DFT results

Cs₂MnO₂ (#72) was studied in r²SCAN+U, where its net moment equals 0.0 μB per atom.
K₂FeAlO₄ (#82) was studied in r²SCAN+U, where its density equals 3.09 g/cm³ and its energy above competing phases equals 36 meV/atom.